DFT results

Formula & Symmetry & Case & Functional & K$_0$ [GPa] & lab value \\
\hline
VWC & #31 & - & PET-OMAD-S (machine-learned potential) & 277 & - \\
rock-salt sodium fluoride & #225 & - & DFT-PBE & 45 & bulk modulus 46.4 GPa (villiaumite, static compression) \\
TiIrCoAl & #99 & - & PET-OMat-S (machine-learned potential) & 185 & - \\
TiCuAl & #156 & - & PET-OMAD-S (machine-learned potential) & 111 & - \\
CuAu-ordered GaAlN$_2$ & - & - & DFT-PBEsol & 196 & - \\
hexagonal CN$_2$Nb$_2$W & P$\bar{6}$m2 & - & MACE-MPA-0 (machine-learned potential) & 301 & - \\
InBNSb & #160 & - & PET-OMAD-S (machine-learned potential) & 96 & - \\
Mg$_6$Sb$_3$As & #8 & - & DFT-PBEsol & 47 & - \\
Ti$_2$NbCN$_2$ & #156 & - & PET-OMAD-S (machine-learned potential) & 264 & - \\
fluorite-type PtGa$_2$ & - & - & revPBE & 102 & - \\
PtS & P42/mmc & -3% biaxial strain in the (001) plane & DFT-PBEsol & 165 & - \\
fluorite-type SrCl2 & Fm-3m & at 0.5 GPa & PET-OMAD-S (machine-learned potential) & 38 & SrCl2 (fluorite, Fm-3m) at ambient pressure: bulk modulus 36.81 GPa (298 K, adiabatic, from single-crystal constants, Brillouin scattering elastic constants) \\